## Mg₂Ge₃O₈ (C2/m, No. 12)
DFT (r2SCAN) results
ρ: 4.87 g/cm^3
energy relative to the most stable decomposition products: 32 meV atom⁻¹
atomization energy per atom: 5.07 eV per atom